Relaxed structures from a DFT study of these cases:
- HfCl4 adsorbed on a full inhibitor layer of pyridine (bound by pyridine → pyridine*; 1.9 per nm²) on a disordered RuO2 layer on Ru(0001), with 3.8 OH per nm² (a model of ruthenium's native oxide)
- the reaction HfCl4 → HfCl3* + Cl* at a full inhibitor layer of pyridine (bound by pyridine → pyridine*; 1.9 per nm²) on a disordered RuO2 layer on Ru(0001), with 3.8 OH per nm² (a model of ruthenium's native oxide)
- HfCl4 adsorbed on a full inhibitor layer of pyridine (bound by pyridine → pyridine*; 1.9 per nm²), less one molecule per cell, on a disordered RuO2 layer on Ru(0001), with 3.8 OH per nm² (a model of ruthenium's native oxide)

They can include metastable forms and reference structures, such as a clean host or a free molecule. Learned potentials proposed many of the starting structures, and made any amorphous part.

A slab (C10H16N2O35Ru91, net moment 4.9 μB), relaxed in r2SCAN+rVV10 with the first 25 atoms held:
154
Lattice="13.485 0 0 -6.7425 11.6784 0 0 0 27.5" pbc="T T F"
Ru 1.348 0.779 6
Ru 4.045 0.779 6
Ru 6.742 0.779 6
Ru 9.439 0.779 6
Ru 12.136 0.779 6
Ru 0 3.114 6
Ru 2.697 3.114 6
Ru 5.394 3.114 6
Ru 8.091 3.114 6
Ru 10.788 3.114 6
Ru -1.349 5.45 6
Ru 1.348 5.45 6
Ru 4.045 5.45 6
Ru 6.742 5.45 6
Ru 9.439 5.45 6
Ru -2.697 7.786 6
Ru 0 7.786 6
Ru 2.697 7.786 6
Ru 5.394 7.786 6
Ru 8.091 7.786 6
Ru -4.046 10.121 6
Ru -1.349 10.121 6
Ru 1.348 10.121 6
Ru 4.045 10.121 6
Ru 6.742 10.121 6
Ru 5.388 1.562 8.028
Ru 1.342 3.897 8.03
Ru 9.426 3.876 8.021
Ru -2.676 6.223 8.022
Ru -0.023 6.24 8.038
Ru 2.724 6.237 8.048
Ru 8.083 6.246 8.034
Ru -4.044 8.547 8.045
Ru -1.353 8.566 8.044
Ru 1.348 8.565 8.036
Ru 6.743 8.559 8.02
Ru -5.372 10.918 8.034
Ru -2.707 10.894 8.037
Ru 0.008 1.538 8.076
Ru 10.783 1.531 8.078
Ru 2.67 1.566 8.073
Ru 8.102 1.551 8.077
Ru -1.357 3.896 8.059
Ru 4.045 3.9 8.054
Ru 6.751 3.872 8.055
Ru 5.398 6.222 8.056
Ru 4.071 8.595 8.071
Ru -0.002 10.896 8.058
Ru 2.714 10.881 8.094
Ru 5.393 10.916 8.064
Ru 9.436 5.417 10.018
Ru 1.341 5.524 10.03
Ru 6.677 0.746 10.105
Ru 4.042 0.867 10.107
Ru 5.39 3.088 10.112
Ru 10.732 3.083 10.06
Ru -0.027 3.178 10.077
Ru 2.624 3.171 10.141
Ru 6.761 5.404 10.082
Ru 4.088 5.465 10.146
Ru -2.701 7.723 10.089
Ru 5.419 7.712 10.149
Ru -0.028 7.798 10.111
Ru 2.767 7.794 10.1
Ru 8.153 7.786 10.132
Ru 1.245 10.025 10.137
Ru -3.971 10.056 10.114
Ru -1.305 10.129 10.131
Ru 6.824 10.248 10.054
Ru 1.316 0.832 10.226
Ru 12.17 0.846 10.211
Ru 9.434 0.853 10.224
Ru 8.112 3.034 10.169
Ru -1.305 5.448 10.21
Ru 4.242 10.069 10.281
O 2.587 10.738 11.394
O -0.679 4.225 11.779
O 9.023 2.099 11.902
O 9.516 5.022 11.916
O -2.807 9.808 11.858
O 6.524 0.518 12.011
O 4.016 1.306 11.987
O 1.151 6.036 11.992
O 2.286 3.442 12.096
O 6.71 5.063 12.052
O 5.616 7.479 12.081
O 2.962 7.919 12.083
O 1.337 1.048 12.245
O 11.981 1.212 12.167
O 8.422 7.631 12.155
Ru 6.807 8.975 12.243
O 5.085 10.031 12.232
Ru 6.526 11.442 12.343
Ru 4.168 3.247 12.378
O 4.112 5.288 12.361
Ru -3.905 11.51 12.358
Ru 7.047 2.318 12.612
Ru -3.04 7.947 12.643
Ru 1.656 9.315 12.645
Ru -2.179 5.415 12.729
Ru -0.32 7.43 12.676
Ru -0.863 10.353 12.747
O -5.418 10.296 12.904
Ru 0.852 4.467 13.133
Ru 8.16 5.775 13.119
Ru 2.622 6.401 13.246
Ru 5.719 6.051 13.45
O 5.452 2.673 13.575
O -1.476 8.633 13.605
O 8.037 3.84 13.668
O 11 3.812 13.829
O -0.538 5.765 13.8
O -3.47 6.428 13.814
O 1.246 7.791 13.819
O 0.721 10.504 13.761
O 0.164 2.923 13.896
O -2.431 11.248 13.864
Ru 9.49 2.543 14.016
H 4.612 0.47 14.07
H 7.895 0.451 14.057
Ru 11.961 2.06 14.075
O 7.8 1.417 14.256
O 12.955 0.256 14.383
O 7.193 6.881 14.356
O 10.445 0.963 14.496
O 4.202 6.98 14.463
O 2.271 4.821 14.575
H 5.494 11.338 14.637
H 5.734 3.942 14.712
O 5.55 4.866 14.956
H 4.16 6.436 15.265
H 1.823 5.129 15.373
H 9.589 5.074 15.519
H -0.994 4.559 15.578
N -1.332 2.573 16.047
N 9.272 3.075 15.955
C 9.249 4.38 16.277
C -1.017 3.836 16.385
H 8.897 1.131 16.521
H 11.834 0.636 16.663
C 8.869 2.159 16.853
C 12.095 1.63 16.997
C 8.809 4.81 17.516
C -0.757 4.189 17.697
H 8.787 5.872 17.72
H -0.521 5.22 17.926
C 8.432 2.527 18.111
C 12.348 1.917 18.326
C 8.392 3.874 18.45
C -0.815 3.218 18.687
H 8.111 1.759 18.802
H 12.291 1.123 19.059
H 8.031 4.186 19.422
H -0.612 3.47 19.721

A slab (C10Cl4H16HfN2O35Ru91, net moment 3.8 μB), relaxed in r2SCAN+rVV10 with the first 25 atoms held:
159
Lattice="13.485 0 0 -6.7425 11.6784 0 0 0 27.5" pbc="T T F"
Ru 1.348 0.779 6
Ru 4.045 0.779 6
Ru 6.742 0.779 6
Ru 9.439 0.779 6
Ru 12.136 0.779 6
Ru 0 3.114 6
Ru 2.697 3.114 6
Ru 5.394 3.114 6
Ru 8.091 3.114 6
Ru 10.788 3.114 6
Ru -1.349 5.45 6
Ru 1.348 5.45 6
Ru 4.045 5.45 6
Ru 6.742 5.45 6
Ru 9.439 5.45 6
Ru -2.697 7.786 6
Ru 0 7.786 6
Ru 2.697 7.786 6
Ru 5.394 7.786 6
Ru 8.091 7.786 6
Ru -4.046 10.121 6
Ru -1.349 10.121 6
Ru 1.348 10.121 6
Ru 4.045 10.121 6
Ru 6.742 10.121 6
Ru 5.393 1.561 8.035
Ru 1.341 3.895 8.031
Ru 9.425 3.872 8.019
Ru -2.676 6.222 8.02
Ru -0.023 6.239 8.035
Ru 2.722 6.239 8.047
Ru 8.082 6.245 8.031
Ru -4.046 8.547 8.038
Ru -1.351 8.566 8.039
Ru 1.349 8.571 8.037
Ru 6.742 8.56 8.021
Ru -5.372 10.918 8.035
Ru -2.707 10.895 8.036
Ru 0.006 1.539 8.075
Ru 10.783 1.529 8.081
Ru 2.672 1.568 8.075
Ru 8.098 1.551 8.083
Ru -1.356 3.897 8.059
Ru 4.046 3.898 8.053
Ru 6.75 3.87 8.054
Ru 5.398 6.224 8.054
Ru 4.069 8.594 8.072
Ru 0.003 10.901 8.064
Ru 2.713 10.884 8.086
Ru 5.392 10.917 8.062
Ru 9.432 5.41 10.013
Ru 1.338 5.522 10.029
Ru 6.681 0.738 10.134
Ru 4.045 0.864 10.11
Ru 5.385 3.085 10.117
Ru 10.735 3.084 10.06
Ru -0.029 3.179 10.079
Ru 2.626 3.17 10.147
Ru 6.76 5.4 10.076
Ru 4.084 5.463 10.14
Ru -2.703 7.723 10.076
Ru -0.026 7.799 10.107
Ru 2.757 7.792 10.105
Ru 8.15 7.786 10.124
Ru -3.986 10.063 10.105
Ru -1.313 10.125 10.117
Ru 6.823 10.256 10.054
Ru 1.318 0.831 10.216
Ru 12.173 0.843 10.221
Ru 9.432 0.852 10.23
Ru 8.114 3.034 10.173
Ru -1.307 5.452 10.21
Ru 5.411 7.709 10.154
Ru 1.244 10.022 10.157
Ru 4.236 10.068 10.277
O 2.59 10.749 11.392
O -0.694 4.221 11.775
O -2.772 9.812 11.843
O 9.025 2.092 11.907
O 9.503 5 11.907
O 6.555 0.445 12.045
O 4.018 1.279 11.993
O 6.695 5.042 12.037
O 1.141 6.041 11.995
O 2.272 3.428 12.096
O 5.6 7.465 12.083
O 8.396 7.621 12.15
O 2.93 7.915 12.067
O 1.322 1.029 12.245
O 11.961 1.204 12.18
Ru 6.788 8.963 12.23
O 5.075 10.016 12.191
O 4.087 5.279 12.338
Ru 4.156 3.232 12.383
Ru 6.502 11.432 12.353
Ru -3.924 11.493 12.351
Ru 7.047 2.264 12.599
Ru -0.344 7.416 12.642
Ru -3.072 7.933 12.606
Ru -2.193 5.412 12.716
Ru 1.685 9.35 12.695
Ru -0.924 10.296 12.769
O -5.437 10.282 12.896
Ru 0.847 4.466 13.13
Ru 8.142 5.76 13.103
Ru 2.622 6.373 13.243
Ru 5.707 6.012 13.446
O 5.455 2.639 13.539
O -1.532 8.589 13.579
O 8.012 3.834 13.66
O 11.007 3.84 13.831
O -0.557 5.77 13.784
O -3.493 6.428 13.786
O 0.169 2.924 13.889
O 1.181 7.822 13.891
O -2.483 11.182 13.879
Ru 9.489 2.594 14.034
O 0.552 10.385 14.043
H 4.566 0.385 14.146
Ru 11.964 2.081 14.088
H 7.908 0.471 14.155
O 7.805 1.439 14.283
O 7.168 6.86 14.341
O 12.939 0.273 14.386
O 4.206 6.911 14.433
O 2.297 4.776 14.532
Cl 3.275 9.766 14.518
O 10.443 1.055 14.58
H 5.932 3.936 14.734
H 5.499 11.351 14.691
O 5.563 4.811 14.929
H 4.105 6.516 15.313
H 1.934 5.132 15.361
H 9.735 5.18 15.486
H -0.863 4.58 15.573
Hf 1.063 9.123 15.678
N 9.284 3.212 15.957
N -1.315 2.619 16.062
C 9.356 4.52 16.255
C -0.929 3.865 16.384
Cl -1.111 8.806 16.508
H 8.794 1.303 16.575
H 11.705 0.715 16.709
Cl 1.966 7.13 16.755
C 8.835 2.34 16.873
C 12.041 1.694 17.024
Cl 1.712 10.645 17.391
C 8.968 4.998 17.493
C -0.652 4.224 17.691
H 9.032 6.061 17.683
H -0.344 5.241 17.899
C 8.44 2.756 18.13
C 12.301 1.988 18.35
C 8.497 4.107 18.447
C -0.777 3.27 18.692
H 8.082 2.015 18.833
H 12.181 1.212 19.094
H 8.175 4.46 19.418
H -0.562 3.523 19.723

A slab (C10Cl4H16HfN2O35Ru91, net moment 5.7 μB), relaxed in r2SCAN+rVV10 with the first 25 atoms held:
159
Lattice="13.485 0 0 -6.7425 11.6784 0 0 0 27.5" pbc="T T F"
Ru 1.348 0.779 6
Ru 4.045 0.779 6
Ru 6.742 0.779 6
Ru 9.439 0.779 6
Ru 12.136 0.779 6
Ru 0 3.114 6
Ru 2.697 3.114 6
Ru 5.394 3.114 6
Ru 8.091 3.114 6
Ru 10.788 3.114 6
Ru -1.349 5.45 6
Ru 1.348 5.45 6
Ru 4.045 5.45 6
Ru 6.742 5.45 6
Ru 9.439 5.45 6
Ru -2.697 7.786 6
Ru 0 7.786 6
Ru 2.697 7.786 6
Ru 5.394 7.786 6
Ru 8.091 7.786 6
Ru -4.046 10.121 6
Ru -1.349 10.121 6
Ru 1.348 10.121 6
Ru 4.045 10.121 6
Ru 6.742 10.121 6
Ru 5.389 1.564 8.035
Ru 1.341 3.901 8.029
Ru 9.433 3.88 8.008
Ru -2.677 6.223 8.028
Ru -0.026 6.237 8.041
Ru 2.72 6.228 8.05
Ru 8.084 6.249 8.035
Ru -4.048 8.547 8.048
Ru -1.355 8.566 8.044
Ru 1.345 8.563 8.03
Ru 6.741 8.56 8.024
Ru -5.373 10.914 8.035
Ru -2.707 10.898 8.037
Ru 0.004 1.543 8.074
Ru 8.103 1.55 8.066
Ru 10.79 1.529 8.076
Ru 2.678 1.577 8.078
Ru -1.361 3.896 8.065
Ru 4.05 3.891 8.057
Ru 6.749 3.871 8.057
Ru 5.393 6.221 8.055
Ru 4.073 8.593 8.064
Ru -0.001 10.896 8.053
Ru 2.713 10.877 8.084
Ru 5.398 10.916 8.066
Ru 9.433 5.416 10.02
Ru 1.33 5.527 10.04
Ru 6.682 0.742 10.111
Ru 4.042 0.862 10.111
Ru 8.108 3.045 10.138
Ru 5.423 3.068 10.139
Ru 10.717 3.07 10.068
Ru -0.032 3.181 10.075
Ru 6.755 5.403 10.073
Ru -2.708 7.723 10.093
Ru -0.033 7.796 10.11
Ru 2.76 7.795 10.079
Ru 8.145 7.785 10.147
Ru 1.245 10.022 10.128
Ru -3.97 10.057 10.113
Ru -1.305 10.132 10.122
Ru 6.827 10.252 10.068
Ru 1.331 0.829 10.179
Ru 9.45 0.847 10.205
Ru 12.187 0.851 10.226
Ru 2.613 3.168 10.175
Ru -1.313 5.445 10.222
Ru 4.084 5.452 10.154
Ru 5.404 7.698 10.154
Ru 4.239 10.066 10.28
O 2.577 10.744 11.387
O -0.665 4.23 11.818
O 9.207 2.125 11.855
O 9.499 5.038 11.913
O -2.856 9.779 11.86
O 6.522 0.471 12
O 3.993 1.273 11.999
O 6.671 5.069 12.025
O 1.125 6.062 12.011
O 2.913 7.945 12.043
O 2.144 3.455 12.085
O 5.594 7.458 12.088
O 1.307 1.002 12.209
O 11.99 1.23 12.171
O 8.363 7.622 12.193
Ru 6.77 8.969 12.246
O 5.038 10.008 12.225
Ru 4.021 3.223 12.375
O 4.032 5.296 12.359
Ru 6.466 11.423 12.368
Ru -3.938 11.48 12.369
Ru 7.141 2.284 12.486
Ru 1.622 9.353 12.643
Ru -0.356 7.451 12.678
Ru -3.088 7.932 12.654
Ru -2.205 5.42 12.751
Ru -0.91 10.334 12.756
O -5.466 10.288 12.927
Ru 8.113 5.752 13.119
Ru 0.797 4.505 13.171
O 5.587 2.801 13.3
Ru 2.592 6.478 13.255
Ru 5.642 6.051 13.402
O 8.048 3.791 13.608
O -1.528 8.623 13.615
O -0.576 5.81 13.831
O -3.516 6.408 13.822
O 1.211 7.842 13.821
O 0.667 10.503 13.778
O 10.98 3.821 13.865
O -2.514 11.15 13.867
H 7.885 0.416 14.028
Ru 9.511 2.511 14.001
O 0.145 2.991 13.997
Ru 11.96 2.094 14.116
H 4.447 0.348 14.225
O 7.818 1.394 14.176
O 4.193 7.118 14.335
O 13.087 0.389 14.389
O 10.451 0.931 14.427
O 7.129 6.718 14.435
H 0.492 0.705 14.618
H 5.656 3.841 14.585
Cl 3.145 2.254 14.81
O 2.192 5.079 14.799
O 5.249 4.669 14.936
H 4.136 7.018 15.307
H 1.566 5.503 15.409
H 9.286 5.042 15.506
N 9.19 3.021 15.947
H -1.406 4.53 15.86
N 12.042 2.484 16.114
Hf 3.732 4.18 16.269
C 9.018 4.316 16.263
H 12.059 0.46 16.495
H 9.043 1.049 16.526
C -1.417 3.734 16.595
C 8.902 2.071 16.852
C 12.067 1.438 16.958
Cl 3.994 6.368 17.277
C 8.533 4.702 17.497
Cl 5.122 2.859 17.632
Cl 1.731 3.815 17.559
H 8.379 5.755 17.692
C -1.43 3.979 17.956
C 8.449 2.396 18.115
C 12.092 1.62 18.327
H -1.42 5.002 18.306
C 8.246 3.73 18.442
H 8.223 1.602 18.813
C -1.422 2.91 18.838
H 12.119 0.754 18.974
H 7.848 4.002 19.411
H -1.416 3.08 19.907

A slab (C10H16N2O35Ru91, net moment 4.8 μB), relaxed in r2SCAN+rVV10 with the first 25 atoms held:
154
Lattice="13.485 0 0 -6.7425 11.6784 0 0 0 27.5" pbc="T T F"
Ru 1.348 0.779 6
Ru 4.045 0.779 6
Ru 6.742 0.779 6
Ru 9.439 0.779 6
Ru 12.136 0.779 6
Ru 0 3.114 6
Ru 2.697 3.114 6
Ru 5.394 3.114 6
Ru 8.091 3.114 6
Ru 10.788 3.114 6
Ru -1.349 5.45 6
Ru 1.348 5.45 6
Ru 4.045 5.45 6
Ru 6.742 5.45 6
Ru 9.439 5.45 6
Ru -2.697 7.786 6
Ru 0 7.786 6
Ru 2.697 7.786 6
Ru 5.394 7.786 6
Ru 8.091 7.786 6
Ru -4.046 10.121 6
Ru -1.349 10.121 6
Ru 1.348 10.121 6
Ru 4.045 10.121 6
Ru 6.742 10.121 6
Ru 5.388 1.562 8.028
Ru 1.341 3.898 8.03
Ru 9.426 3.875 8.021
Ru -2.677 6.223 8.023
Ru -0.023 6.24 8.038
Ru 2.724 6.237 8.048
Ru 8.082 6.247 8.034
Ru -4.046 8.547 8.046
Ru -1.353 8.566 8.044
Ru 1.348 8.564 8.035
Ru 6.742 8.56 8.023
Ru -5.371 10.917 8.036
Ru -2.706 10.894 8.037
Ru 0.005 1.542 8.072
Ru 10.784 1.529 8.08
Ru 2.674 1.568 8.072
Ru 8.103 1.551 8.077
Ru -1.357 3.896 8.06
Ru 4.046 3.9 8.053
Ru 6.751 3.871 8.055
Ru 5.398 6.221 8.056
Ru 4.071 8.594 8.07
Ru -0.002 10.896 8.058
Ru 2.715 10.882 8.093
Ru 5.397 10.915 8.066
Ru 9.435 5.417 10.018
Ru 1.34 5.525 10.029
Ru 6.678 0.746 10.106
Ru 4.043 0.866 10.105
Ru 5.39 3.087 10.113
Ru 10.732 3.083 10.061
Ru -0.027 3.179 10.078
Ru 2.625 3.173 10.144
Ru 6.761 5.401 10.082
Ru 4.088 5.463 10.145
Ru -2.703 7.722 10.089
Ru 5.412 7.704 10.15
Ru -0.03 7.798 10.111
Ru 2.768 7.795 10.099
Ru 8.152 7.784 10.137
Ru 1.246 10.024 10.136
Ru -3.972 10.054 10.114
Ru -1.305 10.129 10.131
Ru 6.831 10.254 10.065
Ru 1.322 0.835 10.194
Ru 12.18 0.848 10.216
Ru 9.435 0.852 10.224
Ru 8.112 3.033 10.168
Ru -1.307 5.447 10.208
Ru 4.243 10.064 10.281
O 2.587 10.74 11.39
O -0.675 4.227 11.786
O 9.028 2.103 11.898
O 9.514 5.022 11.916
O -2.818 9.808 11.859
O 6.523 0.516 12.011
O 4.007 1.301 11.986
O 1.148 6.048 11.987
O 2.278 3.438 12.099
O 6.708 5.056 12.051
O 5.608 7.465 12.078
O 2.96 7.922 12.081
O 1.313 1.021 12.218
O 11.974 1.209 12.168
O 8.413 7.626 12.161
Ru 6.793 8.963 12.247
O 5.062 10.005 12.228
Ru 4.163 3.244 12.379
O 4.105 5.284 12.358
Ru 6.484 11.417 12.357
Ru -3.918 11.506 12.355
Ru 7.049 2.315 12.614
Ru -3.048 7.948 12.646
Ru 1.656 9.32 12.646
Ru -2.18 5.42 12.728
Ru -0.323 7.44 12.678
Ru -0.869 10.352 12.748
O -5.44 10.296 12.915
Ru 0.852 4.483 13.136
Ru 8.156 5.768 13.122
Ru 2.618 6.405 13.244
Ru 5.713 6.042 13.449
O 5.451 2.665 13.571
O -1.484 8.636 13.607
O 8.034 3.833 13.673
O 10.996 3.815 13.828
O -0.542 5.776 13.801
O -3.473 6.427 13.815
O 1.244 7.797 13.819
O 0.715 10.504 13.762
O 0.186 2.944 13.927
O -2.447 11.251 13.864
Ru 9.5 2.538 14.013
H 7.901 0.443 14.054
H 4.603 0.475 14.054
Ru 11.965 2.078 14.078
O 7.811 1.41 14.252
O 13.067 0.361 14.393
O 7.187 6.867 14.361
O 10.461 0.958 14.461
O 4.199 6.977 14.458
H 0.474 0.673 14.61
O 2.27 4.836 14.582
H 5.729 3.932 14.708
O 5.546 4.856 14.954
H 4.152 6.445 15.268
H 1.817 5.155 15.373
H 9.548 5.067 15.521
H -1.031 4.547 15.662
N -1.347 2.542 16.05
N 9.272 3.061 15.955
C 9.221 4.365 16.277
C -1.06 3.795 16.442
H 8.938 1.108 16.518
H 11.855 0.57 16.557
C 8.886 2.136 16.85
C 12.079 1.552 16.954
C 8.767 4.785 17.514
H 8.721 5.846 17.718
C -0.838 4.096 17.774
C 8.438 2.494 18.107
H -0.624 5.12 18.053
C 12.297 1.791 18.299
C 8.368 3.839 18.447
C -0.902 3.082 18.72
H 8.133 1.718 18.797
H 12.241 0.967 18.998
H 8 4.143 19.419
H -0.73 3.295 19.768

A slab (C10H16N2O35Ru91, net moment 5.8 μB), relaxed in r2SCAN+rVV10 with the first 25 atoms held:
154
Lattice="13.485 0 0 -6.7425 11.6784 0 0 0 27.5" pbc="T T F"
Ru 1.348 0.779 6
Ru 4.045 0.779 6
Ru 6.742 0.779 6
Ru 9.439 0.779 6
Ru 12.136 0.779 6
Ru 0 3.114 6
Ru 2.697 3.114 6
Ru 5.394 3.114 6
Ru 8.091 3.114 6
Ru 10.788 3.114 6
Ru -1.349 5.45 6
Ru 1.348 5.45 6
Ru 4.045 5.45 6
Ru 6.742 5.45 6
Ru 9.439 5.45 6
Ru -2.697 7.786 6
Ru 0 7.786 6
Ru 2.697 7.786 6
Ru 5.394 7.786 6
Ru 8.091 7.786 6
Ru -4.046 10.121 6
Ru -1.349 10.121 6
Ru 1.348 10.121 6
Ru 4.045 10.121 6
Ru 6.742 10.121 6
Ru 5.388 1.562 8.029
Ru 1.341 3.898 8.03
Ru 9.426 3.876 8.021
Ru -2.676 6.223 8.023
Ru -0.024 6.24 8.038
Ru 2.725 6.237 8.048
Ru 8.082 6.247 8.035
Ru -4.046 8.547 8.046
Ru -1.354 8.566 8.044
Ru 1.347 8.564 8.035
Ru 6.742 8.561 8.022
Ru -5.371 10.917 8.035
Ru -2.706 10.895 8.036
Ru 0.005 1.542 8.072
Ru 10.784 1.53 8.079
Ru 2.674 1.569 8.073
Ru 8.103 1.55 8.076
Ru -1.357 3.896 8.06
Ru 4.046 3.9 8.053
Ru 6.751 3.872 8.056
Ru 5.398 6.22 8.056
Ru 4.072 8.594 8.07
Ru -0.002 10.896 8.057
Ru 2.715 10.882 8.092
Ru 5.397 10.915 8.065
Ru 9.436 5.417 10.019
Ru 1.339 5.526 10.029
Ru 6.678 0.745 10.106
Ru 4.041 0.866 10.106
Ru 5.393 3.085 10.114
Ru 10.731 3.083 10.061
Ru -0.028 3.178 10.078
Ru 2.623 3.173 10.146
Ru 6.76 5.401 10.083
Ru 4.088 5.463 10.147
Ru -2.703 7.721 10.09
Ru -0.031 7.799 10.11
Ru 2.768 7.795 10.099
Ru 8.151 7.787 10.136
Ru 1.246 10.024 10.134
Ru -3.969 10.055 10.114
Ru -1.304 10.13 10.127
Ru 6.831 10.253 10.065
Ru 1.322 0.834 10.192
Ru 12.179 0.849 10.216
Ru 9.435 0.852 10.223
Ru 8.109 3.033 10.166
Ru -1.306 5.447 10.211
Ru 5.412 7.704 10.151
Ru 4.243 10.064 10.281
O 2.585 10.74 11.39
O -0.678 4.223 11.787
O 9.033 2.099 11.902
O 9.513 5.014 11.916
O -2.826 9.802 11.864
O 6.518 0.51 12.01
O 4.003 1.3 11.987
O 1.147 6.045 11.988
O 2.269 3.439 12.097
O 6.705 5.045 12.054
O 5.606 7.463 12.079
O 2.957 7.925 12.08
O 1.311 1.019 12.216
O 11.971 1.208 12.164
O 8.411 7.626 12.159
Ru 6.789 8.963 12.246
O 5.058 10.004 12.228
Ru 4.148 3.246 12.374
O 4.104 5.286 12.363
Ru 6.479 11.417 12.357
Ru -3.922 11.503 12.358
Ru 7.049 2.312 12.606
Ru -3.052 7.942 12.645
Ru 1.652 9.32 12.644
Ru -2.182 5.414 12.73
Ru -0.327 7.437 12.676
Ru -0.876 10.345 12.747
O -5.446 10.295 12.918
Ru 0.848 4.481 13.137
Ru 8.156 5.762 13.118
Ru 2.617 6.409 13.245
Ru 5.716 6.04 13.451
O 5.452 2.675 13.556
O -1.489 8.63 13.609
O 8.036 3.826 13.674
O 10.993 3.812 13.834
O -0.544 5.77 13.802
O -3.478 6.42 13.814
O 1.242 7.797 13.816
O 0.709 10.5 13.762
O 0.187 2.937 13.93
O -2.45 11.248 13.865
H 7.896 0.434 14.041
Ru 9.5 2.524 14.007
H 4.601 0.472 14.05
Ru 11.961 2.08 14.082
O 7.808 1.401 14.238
O 13.063 0.361 14.393
O 10.448 0.943 14.445
O 7.192 6.863 14.358
O 4.203 6.978 14.458
H 0.47 0.673 14.607
O 2.264 4.841 14.583
H 5.715 3.929 14.705
O 5.543 4.854 14.956
H 4.157 6.441 15.265
H 1.81 5.16 15.374
H 9.555 5.05 15.524
H -1.031 4.541 15.671
N 9.26 3.047 15.953
N -1.359 2.536 16.051
C 9.203 4.351 16.272
C -1.072 3.787 16.45
H 11.832 0.564 16.548
H 8.909 1.096 16.511
C 8.848 2.124 16.839
C 12.053 1.543 16.951
C 8.711 4.775 17.493
H 8.657 5.837 17.692
C -0.865 4.084 17.784
C 8.362 2.485 18.081
H -0.651 5.106 18.069
C 12.255 1.778 18.299
C 8.278 3.832 18.412
C -0.945 3.068 18.728
H 8.035 1.712 18.763
H 12.188 0.953 18.995
H 7.873 4.139 19.369
H -0.785 3.277 19.778
